Computed values

| Crystal | Symmetry | System | Method | Remark | Result |
|---|---|---|---|---|---|
| reaction AlHCl* → AlH* + Cl* on η2-CuAl(001) | - | - | non-spin-polarized r2SCAN+rVV10//rev-vdW-DF2 in VASP | the same calculation in rev-vdW-DF2 missed its lab check; these minima needn't be the lowest | E_a,fwd (from the adjacent pre-TS minimum) 0.455 eV; intrinsic reverse barrier from the local minimum adjoining the transition state on the product side 0.356 eV |
| polar orthorhombic HfO2 (space group 29) with cation-site Na at 6.25% and compensating O vacancies on 4.69% of the O sublattice | - | at zero stress, single quasirandom Hf30Na2O61 supercell without domain walls, tensor axes: 1 long axis, 3 along P (P = 0 in fluorite) | r2SCAN meta-GGA | not checked against measurements | piezoelectric charge coefficient (d31) 5.9 pm/V; piezoelectric charge coefficient (d32) -5.0 pm/V; piezoelectric charge coefficient (d15) 6.2 pm/V; piezoelectric charge coefficient (d24) 13.3 pm/V |
| MoO2Cl2 on GaAs(110) with OH on all top Ga sites and H on all top As sites, one per site | - | associative (non-dissociative) adsorption at 0.74 nm⁻² | r2SCAN+rVV10 | the surface is metastable, as it has a lower form; at best metastable, as a reacted form is lower in r2SCAN+rVV10 | shortest adsorbate–surface Mo–O distance 2.11 Å; shortest O-H···O hydrogen bond length, from surface H to acceptor O 1.93 Å; largest change in d(Mo–Cl) from the free to the adsorbed molecule 0.104 Å; largest change in d(Mo–O) from the free to the adsorbed molecule 0.036 Å |
| subsurface interstitial N under the Al-terminated θ-CuAl2(001) surface | - | the most weakly bound atom of an adsorbed layer of 5.5 N atoms/nm² (4 per cell), with the others left on the surface, most stable site 2.15 to 5 Å deep | RPBE on rescaled rev-vdW-DF2 geometries | the same calculation in rev-vdW-DF2 missed its lab check on pure metals | ΔE vs. N(ads) 0.70 eV |
| single B atom on free-standing monolayer 1H-WS2 with two S vacancies, one per face, as close together as possible | - | at the penetration transition state | RPBE-D3(0) on r2SCAN+rVV10 geometries | bonds of the sheet break open | M_tot (spin) 1 μB |
| S diffusion along the Σ13 (320)[001] symmetric tilt grain boundary in fcc Cu | - | - | GGA-PBEsol | the same calculation in r2SCAN missed its lab check | Q ∥ [001] (incl. any defect formation) 0.90 eV; Q ∥ [2-30] (incl. any defect formation) 1.48 eV |
| indium gallium oxide (amorphous, 1 In per 2 Ga) | - | In atom (neighbours O at 2.07, 2.09, 2.15, 2.20 and 2.23 Å; nearest metal Ga at 3.18 Å), melt-quench model no. 4, without defects | r2SCAN ΔSCF | not checked against measurements; a learned potential made the glass | In 3d core-level shift (CLS) from the mean In binding energy in the pristine film 0.00 eV |
| monoclinic hafnium dioxide | - | substitutional Rh impurity at the Hf site, charge -2, spin 1/2, about C1 symmetry, nucleus: O with 3 Hf at 2.07 to 2.12 Å, 2.81 Å from the atom with the most spin | r2SCAN on HSE06 geometries | in a test radical the isotropic part was over 25% off the all-electron value | a_iso(¹⁷O) -4.08 MHz; ¹⁷O anisotropic HFCC A_aniso (A∥ = A_iso + 2A_aniso) -1.13 MHz |
| hydroxylated anatase TiO2(001) with 4.7 terminal OH/nm² | - | reaction O-H* + ZrCp(NMe2)3 → O-Zr(C5H5)(NMe2)2* + HNMe2 (first ligand exchange), surface cell area 1.28 nm² | r2SCAN+rVV10 | not checked against measurements; a more strongly bound state lies off this path; an electron probably moves on adsorption; charge probably enters the slab's conduction band, so it's sensitive to the k-mesh and method; the surface has already gained unpaired spins | reactant adsorption energy (negative if bound) -0.77 eV |
| α-cristobalite SiO2(101) surface with 4.9 single silanol groups per nm² | - | band of the rock of CH3 bonded to C (mixed with the wag of CH2 bonded to C and Mo; the lower in wavenumber of 2 such; one mode per cell) at the reacting site after the step O-MoCl4* + BEt3 → O-MoEtCl3* + BEt2Cl (earlier: MoCl5 binds at O-H and loses Cl as HCl), 1.6 nm² supercell | r2SCAN+rVV10 | the product may have lower forms | share of the assigned vibration in the band 45 % |
| monoclinic ZrO2 | P21/c | Mn on Zr's site, charge +2, spin 1/2, about C1 symmetry, nucleus: O with 1 Mn at 1.84 Å and 2 Zr at 2.11 to 2.19 Å, 1.84 Å from the atom with the most spin | r2SCAN on HSE06 geometries | the ground state is unsure; may be spin-contaminated | oxygen-17 quadrupole coupling constant (QCC) -4.19 MHz; Voronoi atomic spin population ρ 0.045 electrons |
| reaction Ru(acac)3(g) + 69/4 O2(g) → Ru(s) + 15 CO2(g) + 21/2 H2O(g) | - | acac: acetylacetonate | ωB97M(2) with measured sublimation enthalpies | the same calculation in ωB97M-V missed its lab check | heat of reaction at 298 K (ΔH) -74.88 eV |
| I-terminated Ge(100)-(2×1), one I per dimer atom | - | etch step (*Ge)2(*GeI)GeI + Br(g) → (*Ge)2GeIBr + *GeI• (Br• breaking the Ge-Ge dimer bond), surface unit cell of 1.28 nm² | RPBE//r2SCAN+rVV10 | not checked against measurements; its electronic state is in doubt; the radical is already chemically bound; without the halogen atom's spin-orbit coupling | reactant adsorption energy before reaction (negative means binding) -0.10 eV |
| tin segregated at the Mo(110)∥Ti(0001) coincidence interface | - | 1 solute per 1.05 nm², 15:14 surface unit cell match, twist angle 0.4°, Ti strain 1.4% and -0.6% | RPBE | the same calculation in r2SCAN missed its lab check; an idealized interface, with no sites tried inside the Ti; the partner has distorted; a lower, rearranged form isn't counted; the host has moments that may be an artifact | free-surface minus interface segregation energy per solute atom (Rice-Wang, negative = embrittling), with the solute on the Ti fracture surface -1.14 eV |
| layer of (100)-oriented o-Hf0.5Zr0.5O2 with an amorphous SiO2 underlayer | - | O vacancy with added H (charge -1; 0.3 Å into the amorphous SiO2 from the interface; nearest its centre are H at 0.0 Å, Si at 1.6 Å and Hf at 2.1 Å) in a stack | PBEsol on HSE06 geometries | atoms' shifts narrowly missed their lab check; one small model of the interface; the alloy is an ordered stand-in; atoms move off their sites | initial-state contribution to the defect-induced O 1s binding-energy shift of an atom 2.8 Å from the defect's center -0.27 eV; initial-state ΔBE(O 1s) due to the defect (single atom, lower ΔBE of 2 site types 3.1 Å from defect center) -0.27 eV; defect-induced initial-state O 1s binding-energy shift for one atom 3.1 Å from the defect center (higher-valued of 2 site types at that distance) -0.17 eV; initial-state contribution to the defect-induced Si 2p binding-energy shift of an atom 3.2 Å from the defect's center -0.46 eV; initial-state contribution to the defect-induced Zr 3d binding-energy shift of an atom 3.2 Å from the defect's center -0.23 eV; initial-state contribution to the defect-induced O 1s binding-energy shift of an atom 3.6 Å from the defect's center -0.38 eV |
| wurtzite GaN with 8.33% In on the cation sublattice | - | (0001) thin film, in-plane biaxial strain -1%, one Ga44In4N48 quasirandom supercell, homogeneous ferroelectric switching along the path through the planar h-BN-like configuration | GGA-PBEsol | not checked against measurements | polarization switching barrier 590.0 meV per formula unit; end-point energy difference of the switching path (final minus initial) at fixed dopant arrangement 0.0 meV per formula unit; P_s along c (ΔP/2) 135.1 μC/cm² |
| gaseous AsMe2Ph | - | name: dimethyl(phenyl)arsine | binary-encounter-Bethe (BEB) theory on G0W0 levels//ωB97X-D3(BJ) | this method missed its lab check | σ_max (total electron-impact ionization) 25.0 Å² |
| indium zinc oxide (amorphous, 1 In per 2 Zn) | - | O atom (bonded to 2 In and 2 Zn; 2.94 Å from the defect) at interstitial H (charge +1; as a hydroxyl; nearest metals Zn at 2.4 Å, Zn at 2.5 Å, Zn at 2.5 Å, In at 2.6 Å and Zn at 2.6 Å) | r2SCAN meta-GGA | such values missed their lab check; a learned potential made the glass | ¹⁷O NMR quadrupolar coupling parameter C_Q 1.97 MHz; quadrupolar asymmetry parameter η_Q 0.76 |
| bare Si(001)-(2×1) surface, biaxial strain +3.0% | - | reaction S (adatom) + Si (top layer) → S (top layer) + Si (adatom) (an adatom's exchange into the top layer), surface cell area 2.51 nm² | RPBE//r2SCAN+rVV10 | not checked against measurements; a bare dimer is flat rather than buckled in some state; a lower path may exist; a structure isn't fully relaxed; on this stretched face a flat dimer may be lower | reaction barrier, largest energy increase from a minimum to a saddle 2.18 eV; reverse barrier 0.97 eV |
| antiferrodistortive strontium titanium oxide | - | substitutional Ag impurity at the Ti site, charge 0, spin 1/2, about C1 symmetry, nucleus: O with 1 Ti at 1.85 Å, 1 Ag at 2.11 Å and 2 Sr at 2.58 to 2.64 Å, 2.11 Å from the atom with the most spin | r2SCAN on HSE06 geometries | this charge is never the stable one; some of the distortion may be the host's own; in a test radical the isotropic part was over 25% off the all-electron value | a_iso(¹⁷O) -85.8 MHz; ¹⁷O anisotropic HFCC A_aniso (A∥ = A_iso + 2A_aniso) -29.8 MHz |
| gaseous Co(CH3CH(CH3)O)(tmeda)Cl | - | tmeda: tetramethylethylenediamine | ωB97X-D3(BJ) | - | permanent electric dipole moment (μ) 7.22 D |
| Si-C bond scission of SiF3-CH2F by water in aqueous solution (cluster model of an as-made or plasma-exposed low-k film) | - | associative reaction in pure water with 3 more waters included explicitly | r2SCAN-D4/SMD//B3LYP-D4 | this method missed its lab check | Gibbs energy of activation at 25 °C taken as the largest increase from the reactants or any preceding minimum 113.2 kJ mol⁻¹; log10 of the reaction rate per bond in 1/s from the Eyring equation for pure water at 25 °C -7.0 |
| zincblende Si0.5Ge0.5 | - | Mn interstitial defect, an ordered alloy, charge +1, spin 2, about C3v symmetry, nucleus: Si with 4 Ge at 2.39 to 2.40 Å, 4.61 Å from the atom with the most spin, mean of 6 alike | r2SCAN on HSE06 geometries | - | Voronoi atomic spin population ρ 0.004 electrons |
| gaseous Mg(EtCp)2 | - | name: bis(ethylcyclopentadienyl)magnesium | G0W0@ωB97X-D3(BJ)//ωB97X-D3(BJ) | not checked against measurements | electron binding energy of occupied level 2, numbered downward from the highest with degenerate levels taken together 8.7 eV; electron binding energy of occupied level 3, numbered downward from the highest with degenerate levels taken together 8.8 eV; electron binding energy of occupied level 4, numbered downward from the highest with degenerate levels taken together 12.1 eV; electron binding energy of occupied level 5, numbered downward from the highest with degenerate levels taken together 12.4 eV; electron binding energy of occupied level 6, numbered downward from the highest with degenerate levels taken together 12.8 eV; electron binding energy of occupied level 7, numbered downward from the highest with degenerate levels taken together 12.9 eV |
| O on N's site near the interface of SiO2 on Si3N4 | - | 0.5 Å into the amorphous Si3N4 from interface 2, at a site bonded to 3 Si | r2SCAN meta-GGA | one site in one model; the same calculation in HSE06 missed its lab check | (+1/0) charge transition level above the a-Si3N4 VBM 1.52 eV; (0/-1) charge transition level above the a-Si3N4 VBM 2.11 eV |
| In-site-doped In2O3 (Ia-3) with [Mn]/([Mn] + [In]) = 3.12% (9.5×10²⁰ cm⁻³) | - | ordered array of neutral impurities, 6 nearest-neighbor O, pure host's r2SCAN lattice, local symmetry 2, spin-orbit coupling neglected | LAK on r2SCAN geometries | not checked against measurements; another form is close in energy, and other methods may prefer it | doping-induced shift of the lowest level of the split valence band edge (majority spin) -0.048 eV; spectral weight of the lowest level of the split valence band edge (majority spin) 13 %; ΔE_VBM (doped − undoped, 2nd-lowest sublevel, maj. spin) 0.010 eV; VBM spectral weight in the second lowest of its split levels (majority spin) 67 %; majority-spin shift on doping of the third-lowest sublevel of the split valence band edge 0.181 eV; third-lowest split VB-edge level spectral weight, majority spin 13 % |
| nitrided SiO2/4H-SiC (polar faces) | - | Si atom (bonded to 4 O at 1.59 to 1.89 Å; 2.7 Å from the defect's centre; 5.9 Å into the amorphous SiO2 from the interface at the Si face (0001) of 4H-SiC) at an O vacancy (charge +2; 4.3 Å into the amorphous SiO2 from the interface at the C face (000-1) of 4H-SiC) in a stack | HSE06 hybrid DFT | one small model of the interface; atoms move off their sites | IAO partial charge on Si in the ground state 1.85 e |
| indium gallium zinc oxide | P2/m | substitutional Os impurity at the Ga site, Ga and Zn ordered in rows, charge 0, spin 3/2, about Cs symmetry, nucleus: Zn with 4 O at 1.96 to 2.01 Å, 3.54 Å from the atom with the most spin, mean of 2 alike | DD-PBE0 on HSE06 geometries | - | Voronoi atomic spin population ρ 0.008 electrons |
| a shorted capacitor of polar (Pca21) Hf0.5Zr0.5O2 (001) between W(110) electrodes | - | 8 cation planes thick, ordered alloy, bcc W strained to fit the film, abrupt single-domain model, polarization counted from cubic fluorite, with Hf in place of all the outermost cations at its top interface, at the top electrode | PBEsol on r2SCAN+rVV10 geometries | the same calculation in r2SCAN+rVV10 missed its lab check; includes any change in the interface's bonding | n-type SBH difference between polarization states (away from minus toward the electrode) -0.46 eV |
| gaseous InBr3(thf) | - | name: tribromo(tetrahydrofuran)indium | G0W0@ωB97X-D3(BJ)//ωB97X-D3(BJ) | not checked against measurements | electron binding energy of occupied level 20, numbered downward from the highest with degenerate levels taken together 25.2 eV; electron binding energy of occupied level 21, numbered downward from the highest with degenerate levels taken together 25.3 eV; electron binding energy of occupied level 22, numbered downward from the highest with degenerate levels taken together 25.3 eV; electron binding energy of occupied level 23, numbered downward from the highest with degenerate levels taken together 25.4 eV; electron binding energy of occupied level 24, numbered downward from the highest with degenerate levels taken together 26.2 eV; electron binding energy of occupied level 25, numbered downward from the highest with degenerate levels taken together 33.3 eV |
| alpha-aluminium oxide | R-3c | substitutional Hf impurity at the Al site next to a substitutional Ca impurity at the Al site, charge -1, spin 1/2, about C3 symmetry, nucleus: Ca with 6 O at 2.09 to 2.29 Å, part of the defect, 2.83 Å from the atom with the most spin | r2SCAN on HSE06 geometries | - | calcium-43 NQCC -4.04 MHz; Voronoi atomic spin population ρ 0.068 electrons |
| product complex of the gas-phase protolysis Cu(iPr-amd) + CH3CH(CH3)OH → Cu(CH3CH(CH3)O) + HiPr-amd | - | singlet; HiPr-amd: N,N'-diisopropylacetamidine, iPr-amd: N,N'-diisopropylacetamidinate | PW6B95-D3(BJ)//ωB97X-D3(BJ) | not checked against measurements | relative enthalpy at 298 K (vs. separated reactants) -144.5 kJ mol⁻¹ |